Q: What does r2SCAN+D3(BJ) give for Sn4HfS8Se2 (space group C2/m, #12) (+3% biaxial strain in the (001) plane)?
A: The E(ε) − E(0) is 9.399 meV atom⁻¹ and the average in-plane stress (σ_xx + σ_yy)/2 (tensile > 0) is 1.998 GPa.

Task: estimate the PET-MAD-S 1.6 (machine-learned potential) result for Rb2NaCoH6 (rubidium sodium cobalt hydride) (space group P-3m1, #164) (+2.4% shear strain between [0001] and [1-100]).
Answer: E(ε) − E(0) 0.117 meV atom⁻¹ and shearing stress 0.116 GPa

Q: What does PET-OMat-S (machine-learned potential) give for ordered Mn8Sn0.5Ge0.5 (space group C2/m, #12) (+3.6% uniaxial strain along [010])?
A: The E(ε) − E(0) is 7.923 meV atom⁻¹ and the stress along the uniaxial loading direction (positive for tension) is 5.731 GPa.

Q: What does PET-OMat-S (machine-learned potential) give for the Zn-Ni-Cu-Ag compound Zn2Ni12CuAg (space group Cmmm, #65) (-0.75% biaxial strain in the (001) plane)?
A: The E(ε) − E(0) is 1.179 meV atom⁻¹ and the average in-plane stress (σ_xx + σ_yy)/2 (tensile > 0) is -2.191 GPa.